With r²SCAN, we obtain for interstitial fluorine at the (113)[1$\bar{1}$0] Σ11 symmetric tilt grain boundary of fluorite NiSi$_2$ (most stable interstitial segregation site, A = 0.72 nm² per solute atom) (remark: not checked against measurements) a segregation energy from an interstitial site in bulk NiSi2 (negative if bound) of -2.48 eV.

Calculations on interstitial O at the coincidence interface of Si-terminated NiSi2(111) with O-terminated α-quartz SiO2(0001) (most stable interstitial site, 0.88 nm² per solute atom, 7:4 coincidence of surface unit cells, 19.1° in-plane rotation, strain in SiO$_2$ of 2.4% and 2.4%) with r²SCAN (remark: not checked against measurements; an idealized interface, with no sites tried inside the SiO2; the partner has distorted; may depend strongly on the coverage) yield a segregation energy from an interstitial site in bulk NiSi2 (negative if bound) of -3.68 eV.